Computed values

| Formula | Symmetry | System | Method | Result |
|---|---|---|---|---|
| NbAsS | Immm | -3% uniaxial strain along [001] | HSE | calculated band gap 0.00 eV |
| VNb2N3 | Cm | - | r²SCAN | formation energy -1.29 eV per atom |